Calculated properties

Crystal & Symmetry & System & expt. & Method & Remark & Result \\
\hline
GaAs(100) surface & P42/mnm & 13.8 Å slab & GaAs (F-43m): electron affinity = 4 eV (single crystal, (100) face, photoemission yield spectroscopy) & HSE06 & - & CBM depth below vacuum 3.83 eV \\
TiMo & Pmmn & neutral missing molybdenum atom (8-fold site), 32-site supercell, μ_Ti at the Ti-rich limit & - & PBEsol & - & E_f 2.46 eV \\
Co6NiCu3 & P3m1 & palladium-on-copper substitution (site 1 of 3), 16.7% Pd substitution & - & r²SCAN & - & a 2.499 angstrom; c-axis lattice parameter 20.68 angstrom; mean dopant-site bond length (CN = 12) 2.582 angstrom; relative variation of the volume per atom 2.210 % \\
CoNi2Cu(110) surface & P4/mmm & 7.0 Å slab & - & HSE06 & doubtful: the cells may be in different spin or electronic states, so their differences needn't come from the stated change & density of electronic states g(E) within roughly 0.2 eV on either side of the Fermi level 0.182 states/eV per atom; spin polarization ratio near the Fermi energy -3.77 %; largest atomic spin magnetic moment 1.965 μB \\
Sc8AgGa2(110) surface & C2/m & 8.9 Å slab & - & HSE12 & doubtful: it includes the strain energy of another functional's geometry & surface energy σ 1.43 J m-2 \\
α-Na2UO4(100) surface & - & 5.7 Å slab & - & HISS+SOC & - & E_vac − E_VBM 6.95 eV \\
Pt2NiAl4 & R-3m & - & - & SevenNet-0 (machine-learned potential) & - & ΔE_f -0.90 eV per atom \\
TiCo2Al(100) surface & Imm2 & 6.2 Å slab & - & PBEsol & - & density of electronic states g(E) within roughly 0.2 eV on either side of the Fermi level 1.101 states/eV per atom; spin polarization ratio near the Fermi energy -38.35 %; largest atomic spin magnetic moment 0.965 μB \\
LaAuSTe & Pbcm & As substituting for S, 1 in 8 & - & r²SCAN & - & energy of substitution 2.18 eV \\
Nb2VPd9 & P4/mmm & neutral antisite vanadium on the niobium sublattice, 24-atom supercell & - & r²SCAN & doubtful: the run may have ended in a false, metastable or unconverged electronic or spin state & M_tot per cell 6.856 μB; largest atomic spin magnetic moment 2.202 μB \\
YPd5Al2(100) surface & I4/mmm & 6.1 Å slab & - & HSE06 & doubtful & work function φ 4.13 eV \\
GaAl3As2Sb2(11-20) surface & P3m1 & 10.4 Å slab & - & LAK & - & CBM depth below vacuum 3.70 eV \\
HfZr2Se4 & P1 & - & - & PET-MAD-S 1.6 (machine-learned potential) & - & ΔE_f -1.49 eV per atom \\
Sc2FeS4 & I41/amd & neutral copper interstitial, 28-atom supercell & - & HSE06 & - & density of electronic states g(E) within roughly 0.4 eV on either side of the Fermi level 0.003 states/eV per atom; M_tot per cell 15 μB; largest atomic spin magnetic moment 3.453 μB \\
MoGe2(0001) surface & P6222 & 11.2 Å slab & - & LDA & doubtful: it includes the strain energy of another functional's geometry & surface energy σ 1.69 J m-2 \\
MgCd2HgTe4 & I-42m & neutral cadmium self-interstitial, 40-atom supercell & - & M06 & - & calculated E_LUMO − E_HOMO 1.170 eV \\
Cs3GaF6(11-20) surface & R-3 & 6.7 Å slab & - & LDA & - & calculated band gap 4.83 eV \\
Pb7S5Se2 & P-1 & neutral Pb interstitial, 28-atom cell, from the pure elements & - & LDA & doubtful: it includes the strain energy of another functional's geometry & E_f 2.19 eV \\
Cd5SeS2Te2 & Cm & - & - & HSE06 & - & calculated band gap 1.12 eV \\
LaYPo2 & P4/mmm & - & - & HSE06 & - & calculated band gap 0.00 eV \\
Zr4Co(010) surface & Ibam & 18.9 Å slab & - & LDA & - & density of electronic states g(E) within roughly 0.2 eV on either side of the Fermi level 1.321 states/eV per atom \\
Ca4Mg3 & R-3 & - & - & PBEsol & without LO-TO splitting & highest Γ-point phonon frequency 206 1/cm \\
PbSi2C3 & P3m1 & neutral missing carbon atom (site 3 of 6), 36-atom supercell & - & PBEsol+D3(BJ) & doubtful: the moment doesn't fit the electron count, so bands are partly filled on this k-mesh & M_tot per cell 1.129 μB; largest atomic spin magnetic moment 0.132 μB \\
Cs4Cu3AgO4 & Fmm2 & - & - & LDA & doubtful & direction-averaged hole mass m_h (harmonic mean) 3.192 m_0 \\